| compound | space group | system | theory | isotropic ¹³C hyperfine coupling constant [MHz] | axial component b of the carbon-13 hyperfine tensor (A∥ = a + 2b) [MHz] | ∫(ρ↑ − ρ↓) dV over the atom's Voronoi cell [electrons] | N$_p$↑ − N$_p$↓ in the atom's PAW sphere [electrons] |
|---|---|---|---|---|---|---|---|
| diamond (C) | - | substitutional Os (OsC), charge +1, spin 1/2, about D2d symmetry, nucleus: C with 4 C at 1.54 to 1.56 Å, 2.97 Å from the atom with the most spin, mean of 8 alike | hybrid DFT (HSE06) | -1.37 | 0.63 | -0.001 | -0.001 |
| 4H-SiC | P6$_3$mc | substitutional Re on the Si site (ReSi), 4H polytype, charge +1, spin 1, on the quasi-cubic site of Si, about C3v symmetry, nucleus: C with 4 Si at 1.88 Å, 4.82 Å from the atom with the most spin, mean of 3 alike | hybrid DFT (HSE06) | 1.48 | 0.40 | 0.005 | 0.003 |